Computed values

| formula | space group | method | result |
|---|---|---|---|
| C6H13NO3 | P-1 | HSE06 | calculated minimum direct band gap 6.52 eV; bandgap calculated with spin–orbit coupling (SOC) 6.51 eV |
| Pt3Pd2Ti | Cmmm | r2SCAN | ħω_p 4.77 eV; r.m.s. Fermi speed 4.50 ×10⁵ m/s; product of resistivity and mean free path 10.6 ×10⁻¹⁶ Ω m²; ħω_p,min 4.26 eV; maximum plasma frequency 5.37 eV; ρλ along the most favorable axis 8.21 ×10⁻¹⁶ Ω m² |
| CoZnRb2F6 | Fm-3m | r²SCAN+U | E_form -2.75 eV per atom |
| SnGaSr4 | C2/c | r2SCAN | resistivity–mean free path product along the worst axis 239 ×10⁻¹⁶ Ω m² |
| In2Pd5Mn | Fmmm | r2SCAN | net spin moment 0.00 μB/atom |
| TiCu2Fr2Te4 | C222 | r²SCAN+rVV10 | mean Fr Bader volume 40.8 Å³; mean Cu Bader volume 16.8 Å³; mean Ti Bader volume 12.0 Å³; mean Te Bader volume 42.0 Å³ |
| RhMgCa | Imma | r2SCAN | mean Ca Bader volume 14.9 Å³; mean Mg Bader volume 9.0 Å³; mean Rh Bader volume 38.2 Å³ |
| CaNbRh2 | P4/mmm | r2SCAN | N(EF) 0.80 per eV per atom |
| AgY5 | C2/m | r2SCAN | electron occupation of the 4d subshell per yttrium atom 2.1; occupied Y 4d band centre relative to EF -1.00 eV; electron occupation of the 4d subshell per silver atom 9.7; occupied Ag 4d band centre relative to EF -5.15 eV |
| Ta3TiMg4N8 | R-3m | r2SCAN | Ta quadrupolar coupling constant CQ (absolute value) 422 MHz; highest zero-field quadrupole resonance frequency of the Ta nuclei 85.8 MHz |
| K2TeI4Cl2 | C2/m | r²SCAN+rVV10 | E_above_hull 33 meV atom⁻¹; cohesive energy 2.48 eV per atom; density 3.93 g/cm3; E_form (SOC) -1.046 eV per atom |
| CuCoTi2 | Fm-3m | r2SCAN | CIELAB lightness L* 72; redness (a*) 0.00; b* coordinate in CIELAB colour space -2; CIELAB chroma C* 2 |